1. ordered Ta1.5Nb0.5O5 [No. 6]: MACE-MPA-0 (machine-learned potential) mixing energy relative to Ta2O5 and Nb2O5 in the Pbam structure -0.356 meV/atom